DFT results

| compound | space group | system | method | remark | result |
|---|---|---|---|---|---|
| tungsten thiotetrachloride (WSCl4) | P-1 | at 0.5 GPa | r2SCAN+D3(BJ) | - | frequency of the lowest Γ-point optical mode (negative values denote imaginary frequencies) 47.79 cm⁻¹ |
| PbCd3Te4 | Pmm2 | - | r2SCAN+rVV10 | doubtful | electron effective mass 0.26 m_e |